First-principles data

Compound, Case, Method, Remark, Result
amorphous Al2O3 with 7.2 OH/nm², "inhibitor layer of acetylacetone (enol) (bound by Hacac + OH* → C5H7O2* + H2O), A = 1.11 nm² per cell", ωB97M-V//r²SCAN+rVV10, r2SCAN+rVV10 missed its lab check on layers' densities and losses; one patch of a glass that a learned potential made; the slab has a lower form, saturation coverage θ_sat (filled until no sites remain or further molecules gain over 0.8 eV less than the first) 3.6 molecules per nm²
bare TiN(100) surface, "inhibitor layer of pyrrole (bound by pyrrole → C4H4N* + ½ H2), A = 1.78 nm² per cell", optB88-vdW//r²SCAN+rVV10, r2SCAN+rVV10 missed its lab check on layers' densities and losses, saturation coverage θ_sat (filled until no sites remain or further molecules gain over 0.7 eV less than the first) 3.9 molecules per nm²
clean W(110) surface, "inhibitor layer of benzenethiol (bound by PhSH → C6H5* + S* + ½ H2), A = 1.48 nm² per cell", rev-vdW-DF2//r²SCAN+rVV10, r2SCAN+rVV10 missed its lab check on layers' densities and losses; the first product reacted further; this form may be reached only by further steps, saturation coverage θ_sat (filled until no sites remain or further molecules gain over 2.0 eV less than the first) 2.0 molecules per nm²
clean Cu(111) surface, "inhibitor layer of aniline (bound by aniline → C6H6N* + ½ H2), A = 1.48 nm² per cell", optB88-vdW//r²SCAN+rVV10, r2SCAN+rVV10 missed its lab check on layers' densities and losses; the full layer is unfavourable at 200 °C and 100 Pa, saturation coverage θ_sat (filled until no sites remain or further molecules gain over 0.5 eV less than the first) 5.4 molecules per nm²
amorphous HfO2 with 6.7 OH per nm², "inhibitor layer of hexanethiol (bound by HexSH + OH* → C6H13S* + H2O), 1.19 nm² cell", rev-vdW-DF2//r²SCAN+rVV10, r2SCAN+rVV10 missed its lab check on layers' densities and losses; one patch of a glass that a learned potential made; the full layer is unfavourable at 200 °C and 100 Pa, saturation coverage θ_sat (filled until no sites remain or further molecules gain over 0.8 eV less than the first) 4.2 molecules per nm²
amorphous SiO2 with 4.1 OH/nm², "inhibitor layer of methoxytrimethylsilane (bound by SiMe3(OMe) + H* → SiC3H9* + CH4O), A = 1.45 nm² per cell", rev-vdW-DF2//r²SCAN+rVV10, r2SCAN+rVV10 missed its lab check on layers' densities and losses; one patch of a glass that a learned potential made; the slab has a lower form; this layer may not form, saturation coverage θ_sat (filled until no sites remain or further molecules gain over 0.5 eV less than the first) 2.8 molecules per nm²
clean Ru(0001) surface, "inhibitor layer of hexafluoroacetylacetone (enol) (bound by Hhfac → C5HO2F6* + ½ H2), A = 1.57 nm² per cell", RPBE//r²SCAN+rVV10, r2SCAN+rVV10 missed its lab check on layers' densities and losses, saturation coverage θ_sat (filled until no sites remain or further molecules gain over 2.0 eV less than the first) 2.5 molecules per nm²
clean Mo(110) surface, "inhibitor layer of pinacolborane (bound by HBpin → BC6H12O2* + ½ H2), A = 1.54 nm² per cell", r²SCAN+rVV10, this method missed its lab check on layers' densities and losses; this form may be reached only by further steps, saturation coverage θ_sat (filled until no sites remain or further molecules gain over 1.8 eV less than the first) 2.6 molecules per nm²